Calculated properties

When a Ga atom (bonded to 4 O; 3.39 Å from the defect) at an O vacancy holding one H (charge +1; as H on metal; the missing O was bonded to 3 Ga; nearest metals Ga at 1.7 Å, Ga at 2.3 Å, Ga at 2.5 Å, Ga at 2.9 Å and Ga at 3.3 Å) in amorphous GaZnO_x (Ga/Zn = 5/1) is calculated with LAK on r2SCAN geometries (remark: such values missed their lab check; a learned potential made the glass; the sign means little, as η is near 1), the quadrupole coupling C_Q of ⁷¹Ga is -11.4 MHz.